InSiSb (space group Imm2, No. 44)
functional: r2SCAN+rVV10
magnetic moment: 0.0 μB per atom

Mg<sub>3</sub>ZnTe<sub>4</sub>(1 0 2) (space group I-42m, No. 121)
functional: r2SCAN
valence band maximum below the vacuum level: 5.9 eV